* α-cristobalite SiO2(101) with 4.9 single silanols per nm², surface O atom (bonded to Si, and to Si of the adsorbate; 0.4 Å below the adsorbate-free surface's top heavy atom) beside the adsorbed product of the step O-H* + SiPh(OMe)3 → O-SiPh(OMe)2* + MeOH, coverage 0.61 per nm²: r2SCAN+rVV10 (remark: the product may have lower forms) bond length O-Si 1.61 Å, bond length O-Si (to the adsorbate) 1.61 Å